With PBE0-D3(BJ), we obtain for the gas-phase reaction BF3(OH2) → BF3 + H2O a B-O bond length to the leaving ligand in the reactant of 1.777 Å, a Σ(Wiberg-Mayer bond orders) to the leaving ligand of 0.41, a relaxed force constant of the cleaved bond, before cleavage of 41 N/m, a q_Bader(LG), reactant (LG = leaving group) of 0.08 e and a De to unrelaxed fragments of 95 kJ/mol.
Calculations on the gas-phase reaction BBr3(OMe2) → BBr3 + Me2O with PBE0-D3(BJ) yield a B-O bond length to the leaving ligand in the reactant of 1.592 Å, a Σ(Wiberg-Mayer bond orders) to the leaving ligand of 0.63, a relaxed force constant of the cleaved bond, before cleavage of 142 N/m, a q_Bader(LG), reactant (LG = leaving group) of 0.02 e and a De to unrelaxed fragments of 172 kJ/mol.
Calculations on the gas-phase reaction B(OtBu)3 → B(OtBu)2 + OtBu with PBE0-D3(BJ) yield a B-O bond length to the leaving ligand in the reactant of 1.365 Å, a Σ(Wiberg-Mayer bond orders) to the leaving ligand of 1.08, a relaxed force constant of the cleaved bond, before cleavage of 587 N/m, a q_Bader(LG), reactant (LG = leaving group) of -0.79 e and a De to unrelaxed fragments of 559 kJ/mol.
With PBE0-D3(BJ), we obtain for the gas-phase reaction BCl2(OPh) → BCl2 + OPh a B-O bond length to the leaving ligand in the reactant of 1.341 Å, a Σ(Wiberg-Mayer bond orders) to the leaving ligand of 1.16, a relaxed force constant of the cleaved bond, before cleavage of 649 N/m, a q_Bader(LG), reactant (LG = leaving group) of -0.77 e and a De to unrelaxed fragments of 517 kJ/mol.